When Rb3Tl3ZnF8 in R-3m is calculated with DFT-r2SCAN, the mean Bader basin volume (Rb) is 25.2 Å³, the mean Bader basin volume (Tl) is 29.8 Å³, the mean Bader basin volume (Zn) is 9.0 Å³ and the mean Bader basin volume (F) is 15.7 Å³.

We ran DFT-r2SCAN on Y2Fe6Co6P7 in P-6 and found that its mean Bader basin volume (Y) is 13.0 Å³, its mean Bader basin volume (Fe) is 10.3 Å³, its mean Bader basin volume (Co) is 10.6 Å³ and its mean Bader basin volume (P) is 14.3 Å³.

We ran r2SCAN+rVV10 on CsLu3Cu2Te6 in C2/m, No. 12 and found that its mean Bader basin volume (Cs) is 40.9 Å³, its mean Bader basin volume (Lu) is 15.4 Å³, its mean Bader basin volume (Cu) is 15.3 Å³ and its mean Bader basin volume (Te) is 42.0 Å³.

When La4GaSeS2 in P2/m, No. 10 is calculated with r2SCAN+rVV10, the mean Bader basin volume (La) is 23.6 Å³, the mean Bader basin volume (Ga) is 34.6 Å³, the mean Bader basin volume (Se) is 32.5 Å³ and the mean Bader basin volume (S) is 29.0 Å³.